{"formula": "amorphous In-Zn mixed oxide with a molar In-to-Zn ratio of 1:2", "case": "Zn atom (bonded to 5 O; to 4 O without the defect; 2.34 Å from the defect) at interstitial H (charge +1; as a hydroxyl; nearest metals Zn at 2.3 Å, Zn at 2.5 Å, In at 2.7 Å, In at 2.7 Å and In at 2.7 Å)", "xc": "r²SCAN", "remark": "such values missed their lab check; a learned potential made the glass", "quadrupole coupling C_Q of ⁶⁷Zn [MHz]": -23.5, "field-gradient asymmetry η": 0.70}
{"formula": "amorphous Ga-Zn oxide (Ga:Zn = 1:2)", "case": "Zn atom (bonded to 4 O; 3.56 Å from the defect) at interstitial H (charge -1; as H on metal; nearest metals Zn at 1.6 Å, Zn at 1.6 Å, Ga at 3.0 Å, Zn at 3.5 Å and Zn at 3.6 Å)", "xc": "r²SCAN", "remark": "such values missed their lab check; a learned potential made the glass; usually not the lowest form at this charge; includes a lasting rearrangement of the glass", "quadrupole coupling C_Q of ⁶⁷Zn [MHz]": 18.0, "field-gradient asymmetry η": 0.03}